Calculated properties

We ran HSE06 on the Hf_La–Y_La pair in A-lanthana (charge 0, spin 1/2, about C1 symmetry, nucleus: La with 7 O at 2.37 to 3.14 Å, with the most spin) (remark: the isotropic part lacks core polarization) and found that its ¹³⁹La A-tensor principal component (smallest in magnitude) is 48.0 MHz, its middle eigenvalue of the ¹³⁹La hyperfine interaction tensor (ordered by absolute value) is 48.7 MHz and its largest-magnitude principal value of the ¹³⁹La hyperfine tensor is 71.6 MHz.